Computed values

LDA gives the (100) surface of Pb3SSeTe [C2/m] (13.0 Å film) (remark: doubtful: it includes the strain energy of another functional's geometry) a surface energy of 0.51 J/m2.
HSE06 predicts that Al₂GaPSb₂ [Cm, monoclinic] has a shortest distance between two atoms of 2.378 Å.
MACE-MPA-0 (machine-learned potential) gives N_{S} (site 2 of 5) in CdS₅Se₃Zn₇ [P3m1, trigonal] (1 out of 15) a substitution energy of 2.95 eV.
r²SCAN gives Ti substituting for Y in double perovskite Ba2YSbO6 [Fm-3m] (1 in 4) a substitution energy of 2.56 eV.